DFT results

When an O atom (bonded to 3 Ga and 1 Zn; 3.61 Å from the defect) at an O vacancy holding one H (charge +1; as H on metal; the missing O was bonded to 2 In and 1 Ga; nearest metals Ga at 1.8 Å, In at 2.3 Å, In at 2.4 Å, Ga at 3.3 Å and Zn at 3.4 Å) in amorphous InGaZnO4 with a low mass density of 4.75 g cm⁻³ is calculated with r²SCAN (remark: not checked against measurements; a learned potential made the glass; without the cell's charged background, about 0.2 eV higher per unit of positive charge; with the core hole its sign may differ), the initial-state contribution to the O 1s binding energy shift from the average over O atoms in the defect-free film is 1.26 eV and the O 1s binding energy shift in the initial-state approximation, relative to the same atom without the defect is 0.01 eV.
We ran r²SCAN on an O atom (bonded to 2 Ga and 1 Zn; 3.82 Å from the defect) at an O vacancy holding one H (charge +1; as H on metal; the missing O was bonded to 3 Ga; nearest metals Ga at 1.9 Å, Ga at 2.3 Å, Ga at 2.3 Å, Zn at 2.5 Å and Ga at 3.4 Å) in amorphous multicomponent oxide with In, Ga and Zn cations in a mole ratio of 1:2:1 (remark: not checked against measurements; a learned potential made the glass; without the cell's charged background, about 0.2 eV higher per unit of positive charge; with the core hole its sign may differ) and found that its initial-state contribution to the O 1s binding energy shift from the average over O atoms in the defect-free film is 0.08 eV and its O 1s binding energy shift in the initial-state approximation, relative to the same atom without the defect is 0.02 eV.